{"compound": "MgCd2Zn3S6", "space_group": "Cm", "system": "neutral Zn-on-Cd antisite (site 1 of 2), 36-atom cell", "method": "r2SCAN+rVV10", "calculated widest gap near the Fermi level [eV]": 2.329, "calculated gap between filled and empty levels [eV]": 2.329}
{"compound": "BaH4O2Br2 (001)", "space_group": "C2/c, #15", "system": "t_film = 3.8 Å", "method": "r2SCAN-L", "remark": "doubtful: it includes the strain energy of another functional's geometry", "surface energy [J/m2]": 0.25}